Computed values

LiSbTe2 (R-3m) | DFT-HSE06 | calculated band gap 1.12 eV
CrPt2 (I4/mmm), (0 0 1) facet | DFT-r2SCAN (remark: on (001), with the saddle 0.27 eV below the gas) | barrier to splitting gaseous H2S in r2SCAN 0.00 eV
Sc2VIr5B2 (P4/mbm) | DFT-r2SCAN | formation energy -0.86 eV/atom
Bi2MoO6 (Pca2_1) | DFT-HSE06 | calculated band gap 3.21 eV [observed: optical gap = 2.84 eV (γ, powder, direct-gap Kubelka-Munk plot, 16 nm crystallites, diffuse reflectance)]
Hf5C4N (Immm), (1 0 5) facet | DFT-r2SCAN | surface energy 1.81 J/m2
La3Pd4Ga4 (Immm) | DFT-r2SCAN | volume 21.5 Å³/atom
ZnMoN2 (P6_3mc), (10-15) facet | DFT-r2SCAN | surface energy 2.19 J/m2
LaScCu4 (P6/mmm), (11-24) facet | DFT-r2SCAN | work function 3.32 eV
wurtzite CdTe (P63mc), Ag on Cd's site | derived from HSE06, and from the study of a defect (r2SCAN+rVV10, against HSE06's band edges) | formation energy of ionised Ag at the valence-band top 1.07 eV
NaNi5Ge3 (Cmcm) | DFT-r2SCAN | formation energy -0.24 eV/atom
LaCuI (P-3m1) | r2SCAN+rVV10 | exfoliation energy 14.56 meV/Å²
kagome-staircase nickel orthovanadate, (1 1 0) facet | DFT-r2SCAN | surface energy 1.07 J/m2